{"formula": "CaAgSn2", "sg": "#139", "xc": "r2SCAN", "Re εr at 633 nm wavelength": -21, "imaginary part of the dielectric function at 633 nm": 20}
{"formula": "MoRuRhPt", "sg": "#47", "xc": "r2SCAN", "Re εr at 633 nm wavelength": -7.1, "imaginary part of the dielectric function at 633 nm": 49}
{"formula": "NiPtCuSn", "sg": "#47", "xc": "r2SCAN", "Re εr at 633 nm wavelength": -2.8, "imaginary part of the dielectric function at 633 nm": 22}
{"formula": "Pd4Ag4Au", "sg": "#139", "xc": "r2SCAN", "Re εr at 633 nm wavelength": -6.7, "imaginary part of the dielectric function at 633 nm": 18}